HfGe$_{2}$BiO$_{8}$, (100)-cut slab, thickness ≈ 10 Å, S substituted for the outermost O by r2SCAN -> vacuum work function 6.4 eV
Ta2W3 [R-3m] by HSE06 -> calculated energy band gap 0.0 eV
Ti4In [Immm] by r2SCAN -> calculated energy band gap 0.0 eV
Ca$_{2}$Pt$_{7}$GaP$_{3}$ [I$\bar{4}$m2, no. 119], neutral Vac$_{\mathrm{Pt}}$ defect (site 3 of 4), 26-atom supercell by HSE06 -> electronic density of states near the Fermi level (within about 0.4 eV) 0.278 states/eV per atom